crystal; symmetry; functional; atomic volume [Å3/atom]
Na2ThS3; P63/mmc; r2SCAN+rVV10; 23.9
Na3Tm5Ag2Te10; P-3m1; HSEsol; 28.9